Computed values

| Formula | Case | Theory | Remark | ¹⁷O C_Q [MHz] |
|---|---|---|---|---|
| low-density amorphous InGaZnO4 (5.24 g/cm³) | O atom (bonded to 1 Ga and 2 Zn; to 1 In and 2 Zn without the defect; 2.41 Å from the defect) at an O vacancy (charge +2; the missing O was bonded to 2 Ga and 1 Zn; nearest metals Ga at 1.8 Å, Ga at 2.0 Å, Zn at 2.3 Å, Zn at 3.0 Å and Zn at 3.7 Å) | LAK on r2SCAN geometries | such values missed their lab check; a learned potential made the glass; includes a lasting rearrangement of the glass | 4.19 |